Simulation summary

Compound	Space group	Theory	Cell volume per atom [Å³/atom]
Al2 As4 Sr3	C2/c	r²SCAN+rVV10	26.6